Within DFT-HSE06, C on Si's site near the interface of nitrided SiO2 on the polar faces of 4H-SiC (3.2 Å into the 4H-SiC from interface 1, the Si face, (0001), of 4H-SiC against nitrided SiO2, at a site bonded to 4 C) (remark: one site in one model; this method missed its lab check) is found to have an isotropic C-13 hyperfine coupling of the atom with the most spin at charge state -1 of 199.3 MHz.